Simulation summary

[RPBE on rescaled r2SCAN geometries (VASP)] Al3Sc in Pm-3m, Nb on Sc's site at the antiphase boundary on (111), with a shift of 1/2[1-10], relative to its site in the bulk (remark: not checked against measurements; the reference site may not be converged): site energy at 1.2 Å from the fault center with 11 Al and 1 Sc neighbors = -0.382 eV, E_site at d = 3.5 Å from the fault center (next to 12 Al) = -0.084 eV